Calculated properties

compound & symmetry & system & theory & remark & phonon frequency at 50% cumulative lattice thermal conductivity [THz] & phonon mean free path Λ corresponding to a normalized cumulative thermal conductivity of 50% [nm] \\
\hline
diamond cubic Si & Fd-3m & Te on Si's site, neutral, 1e20 defects/cm³, 300 K, relaxation-time approximation & PBEsol (partly with r2SCAN force constants) + T-matrix and Boltzmann transport & the same calculation in r2SCAN missed its lab check; rough, as its electronic state depends on the k-points; sensitive to a small gap between the defect's levels & 1.3 & 720 \\
α-Ga2O3 & R-3c, no. 167 & La substitutional on Ga (LaGa), neutral, La relaxed off the site, 1e20 defects/cm³, 300 K, relaxation-time approximation & HSE06 (partly with r2SCAN force constants) + T-matrix and Boltzmann transport & the same calculation in r2SCAN missed its lab check; the change in the bonds probably reaches beyond the atoms calculated & 2.4 & 50 \\
monoclinic HfO2 & P21/c, no. 14 & Mg in an interstitial position (Mg_i), charge +2, no free-carrier scattering, 1e20 defects/cm³, 300 K, relaxation-time approximation & PBEsol (partly with r2SCAN force constants) + T-matrix and Boltzmann transport & the same calculation in r2SCAN missed its lab check on dopants that give free carriers; the defect's scattering is probably a little low; the host's anharmonic force constants fit less well than usual & 2.0 & 42 \\
GaN & - & Fe in an interstitial position (Fe_i), charge +3, 5 unpaired electrons, no free-carrier scattering, 1e20 defects/cm³, 300 K, relaxation-time approximation & PBEsol (partly with r2SCAN force constants) + T-matrix and Boltzmann transport & the same calculation in r2SCAN missed its lab check on dopants that give free carriers; the defect's scattering is probably a little low; leaves out scattering by the defect's spin or reorientation & 1.7 & 1300 \\
GaInO4Zn & R3m, no. 160 & Sr substitutional on In (SrIn), ordered model, charge -1, no free-carrier scattering, 1e20 defects/cm³, 300 K, relaxation-time approximation & PBEsol (partly with r2SCAN force constants) + T-matrix and Boltzmann transport & the same calculation in r2SCAN missed its lab check on dopants that give free carriers; the defect's scattering is probably a little low; the real, disordered material conducts heat much less well & 1.6 & 170 \\
alpha-Al2O3 & R-3c, no. 167 & P in an interstitial position (P_i), charge -1, no free-carrier scattering, 1e20 defects/cm³, 300 K, relaxation-time approximation & PBEsol (partly with r2SCAN force constants) + T-matrix and Boltzmann transport & the same calculation in r2SCAN missed its lab check on dopants that give free carriers; the defect's scattering is probably a little low & 3.6 & 39 \\
zinc-blende GaSb & F-43m & Er on Ga's site, neutral, Er relaxed off the site, like an interstitial beside a vacancy, 1e20 defects/cm³, 300 K, relaxation-time approximation & r2SCAN + T-matrix and Boltzmann transport & this method missed its lab check & 0.76 & 390 \\
AsGa & - & Pt substitutional on Ga (PtGa), charge +1, no free-carrier scattering, 1e20 defects/cm³, 300 K, relaxation-time approximation & r2SCAN + T-matrix and Boltzmann transport & this method missed its lab check on dopants that give free carriers; the defect's scattering is probably a little low; rough, as its electronic state depends on the k-points; rough, as its distortion may be an artifact of one k-point; sensitive to a small gap between the defect's levels & 2.5 & 39 \\
zinc-blende CSi & - & Mg substitutional on C (MgC), neutral, Mg relaxed off the site, like an interstitial beside a vacancy, 1e20 defects/cm³, 300 K, relaxation-time approximation & HSE06 (partly with r2SCAN force constants) + T-matrix and Boltzmann transport & the same calculation in r2SCAN missed its lab check; may not be converged in the phonon mesh; from a small supercell, whose images affect the defect strongly & 1.9 & 3900 \\
zinc-blende AlP & - & Zn in an interstitial position (Zn_i), charge +2, no free-carrier scattering, 1e20 defects/cm³, 300 K, relaxation-time approximation & PBEsol (partly with r2SCAN force constants) + T-matrix and Boltzmann transport & the same calculation in r2SCAN missed its lab check on dopants that give free carriers; the defect's scattering is probably a little low & 1.8 & 320 \\
OZn & - & N substitutional on O (NO), neutral, 1 unpaired electron, 1e20 defects/cm³, 300 K, relaxation-time approximation & PBEsol (partly with r2SCAN force constants) + T-matrix and Boltzmann transport & the same calculation in r2SCAN missed its lab check; leaves out scattering by the defect's spin or reorientation; the change in the bonds probably reaches beyond the atoms calculated; sensitive to a small gap between the defect's levels & 2.0 & 130 \\
diamond-cubic Ge & Fd-3m & Sr on Ge's site, charge -2, Sr relaxed off the site, like an interstitial beside a vacancy, no free-carrier scattering, 1e20 defects/cm³, 300 K, relaxation-time approximation & HSE06 (partly with r2SCAN force constants) + T-matrix and Boltzmann transport & the same calculation in r2SCAN missed its lab check on dopants that give free carriers; from a small supercell, whose images affect the defect strongly; rough, as an atom is too loosely held to be harmonic & 1.3 & 92 \\
AlSb & - & H in an interstitial position (H_i), charge +1, no free-carrier scattering, 1e20 defects/cm³, 300 K, relaxation-time approximation & r2SCAN + T-matrix and Boltzmann transport & this method missed its lab check on dopants that give free carriers; the defect's scattering is probably a little low; rough, as an atom is too loosely held to be harmonic & 1.5 & 250 \\